DFT results

Si(OH)₃-CH₃ + H₂O₂ reaction in water (Si–C bond oxidation, low-k OSG cluster model), 3 extra explicit H2O, [etchant] = 1 M, multistep oxidation pathway by r²SCAN-D4/SMD//B3LYP-D4 (remark: this method missed its lab check; the change with temperature is unreliable) -> log₁₀(k_TST/s⁻¹) per bond (80 °C, [etchant] = 1 M) -6.3
oxidation of the Si-Si bond in the silicon cluster model SiH₂(SiH₃)-SiH₃ by aqueous H₂O₂/NH₃, 3 additional explicit water molecules, 1 M preassociated etchant, stepwise oxidation by ωB97M-V/C-PCM//B3LYP-D4 (remark: this method missed its lab check; the change with temperature is unreliable) -> log10 of the reaction rate per bond in 1/s from the Eyring equation at 80 °C with the preassociated etchant complex at 1 M -2.0
Si-N bond breaking by acid hydrolysis (H₃O⁺ in water, Si3N4 cluster model Si(OH)₃-NH₂), associative attack at 1 molar etchant, with 2 more water molecules included explicitly by r²SCAN-D4/SMD//B3LYP-D4 (remark: this method missed its lab check; the change with temperature is unreliable; ωB97M-V's Si-N barriers are far below those from measured etch rates) -> log₁₀(k_TST/s⁻¹) per bond (80 °C, [etchant] = 1 M) 8.9, log₁₀(k_TST/s⁻¹) per bond (160 °C, [etchant] = 1 M) 9.8
aqueous cleavage of the Si-P bond of SiH2(OH)-PH2 (a cluster model of phosphorus-doped silicon) by HF2⁻, associative attack at 1 molar etchant, with 3 more water molecules included explicitly by r²SCAN-D4/SMD//B3LYP-D4 (remark: this method missed its lab check; the change with temperature is unreliable; rough, as its top isn't a saddle) -> log₁₀(k_TST/s⁻¹) per bond (80 °C, [etchant] = 1 M) 5.1
the aqueous cleavage of the Si-Cl bond of Si(SiH3)3-Cl (a cluster model of silicon after a halogen's etch) by NH3, 3 further explicit waters, etchant at 1 mol/L, associative path by PBE0-D3(BJ)/SMD//B3LYP-D4 (remark: this method missed its lab check; the change with temperature is unreliable; rough, as its top isn't a saddle) -> log₁₀(k_TST/s⁻¹) per bond (80 °C, [etchant] = 1 M) 4.1
cleavage of the Si–O bond by H₃PO₄ in water for the Si(OH)₂F-OSi(OH)₃ cluster model of SiO₂, associative attack at 1 molar etchant, with 3 more water molecules included explicitly by ωB97M-V/C-PCM//B3LYP-D4 (remark: this method missed its lab check; the change with temperature is unreliable) -> log₁₀(k_TST/s⁻¹) per bond (80 °C, [etchant] = 1 M) 3.2, log₁₀(k_TST/s⁻¹) per bond (160 °C, [etchant] = 1 M) 2.6
the aqueous cleavage of the Si-H bond of Si(AsH2)(SiH3)(OH)-H (a cluster model of silicon with arsenic) by F⁻, 3 further explicit waters, etchant at 1 mol/L, associative path by LC-ωPBE-D3(BJ)/SMD//B3LYP-D4 (remark: this method missed its lab check; the change with temperature is unreliable) -> log₁₀(k_TST/s⁻¹) per bond (80 °C, [etchant] = 1 M) -3.1
HF-induced Ge–H bond breaking in the SiGe model cluster Ge(SiH₃)₂(OH)–H in water, associative attack at 1 molar etchant, with 3 more water molecules included explicitly by ωB97M-V/C-PCM//B3LYP-D4 (remark: this method missed its lab check; the change with temperature is unreliable; ωB97M-V's barriers for Ge and SiGe are far above those from measured etch rates) -> log₁₀(k_TST/s⁻¹) per bond (80 °C, [etchant] = 1 M) -8.3